Within rev-vdW-DF2, SiF$_2$CH$_3$* on Si-terminated TaSi$_2$(10-12) (remark: this method missed its lab check) is found to have a formation energy (against CH4(g), SiH4(g), HF(g) and H2(g)) of -2.93 eV.
CHCCHC adsorbed on Ni(111) was studied in optB88-vdW//rev-vdW-DF2 (remark: the same calculation in rev-vdW-DF2 missed its lab check), where its formation energy (against CH4(g) and H2(g)) equals 5.01 eV.
Within RPBE//rev-vdW-DF2, atomic H adsorbed on Ni/Si-terminated NiSi(111) precovered with 1.9 (Cp) per nm² (simulation cell of 1.54 nm² in the surface plane) (remark: the same calculation in rev-vdW-DF2 missed its lab check on clean surfaces) is found to have a formation energy (against H2(g)) of -0.59 eV.
Mo(CO)5 adsorbed on Si-terminated hexagonal MoSi2(10-11) was studied in RPBE//rev-vdW-DF2 (remark: the same calculation in rev-vdW-DF2 missed its lab check; the surface itself rearranges), where its formation energy (against Mo(s), CH4(g), H2O(g) and H2(g)) equals 10.48 eV.